First-principles data

compound & symmetry & functional & energy above hull (E_hull) [meV per atom] & cohesion energy [eV atom⁻¹] & volumetric mass density [g/cm³] \\
\hline
CrScK2S4 & P2/m, No. 10 & DFT-r2SCAN & 26 & 4.25 & 2.90 \\